| formula | system | method | remark | result |
|---|---|---|---|---|
| reaction of [TaO(OH)₄(H₂O)]⁻ with HF in water to give [TaF(OH)₅]⁻ and H₂O | - | r²SCAN-D4/SMD//B3LYP-D4 with no outer waters | not checked against measurements, and ωB97M-V/SMD's mean absolute error on binding constants is 8.1 log units | log10 of the equilibrium constant at 25 °C 12.4 |
| the aqueous equilibrium [MoO2F3(OH)]²⁻ + HF ⇌ [MoO2F4]²⁻ + H2O | - | ωB97M-V/SMD//B3LYP-D4 with 12 explicit outer waters | not checked against measurements, and ωB97M-V/SMD's mean absolute error on binding constants is 1.8 log units | log10 of the equilibrium constant at 25 °C 3.9; standard Gibbs energy of reaction at 25 °C -22.2 kJ/mol |
| reaction [VO₂(H₂O)₄]⁺ + C₂H₄O₂ ⇌ [VO₂(C₂H₄O₂)(H₂O)₃]⁺ + H₂O in aqueous solution | ligand, in any protonation state: acetate | r²SCAN-D4/SMD//B3LYP-D4 with no outer waters | not checked against measurements, and ωB97M-V/SMD's mean absolute error on binding constants is 8.1 log units | log10 of the equilibrium constant at 25 °C 0.3 |
| complexation of aqueous Sn(OH)₄(H₂O)₂ by C₂H₅NO₂ to form Sn(C₂H₄NO₂)(OH)₃(H₂O) plus 2 H₂O | ligand, in any protonation state: glycinate | ωB97M-V/SMD//B3LYP-D4 with 12 explicit outer waters | not checked against measurements, and ωB97M-V/SMD's mean absolute error on binding constants is 1.8 log units | log10 of the equilibrium constant at 25 °C 4.0; standard Gibbs energy of reaction at 25 °C -22.7 kJ/mol |